{"compound": "monoclinic OsSbTe", "space_group": "P21/c", "method": "PBEsol", "computed largest energy gap near the Fermi level [eV]": 0.929, "computed gap between the highest occupied and lowest unoccupied levels [eV]": 0.929}
{"compound": "orthorhombic strontium hafnium platinum germanide (Sr2HfPt4Ge3)", "space_group": "C222", "system": "substitutional gold impurity at the platinum site (site 1 of 3), site fraction 1/12", "method": "HSE06", "density of electronic states g(E) within roughly 0.4 eV on either side of the Fermi level [states/eV per atom]": 0.418}
{"compound": "tetragonal HfTi2Al4 intermetallic", "space_group": "I4/mmm", "system": "(101) face, t_film = 8.3 Å", "method": "r2SCAN+SOC", "density of electronic states g(E) within roughly 0.2 eV on either side of the Fermi level [states/eV per atom]": 0.746}
{"compound": "monoclinic As4Ga8P3Sb", "space_group": "Pm", "method": "DD-r2SCANH", "computed largest energy gap near the Fermi level [eV]": 1.167, "computed gap between the highest occupied and lowest unoccupied levels [eV]": 1.167}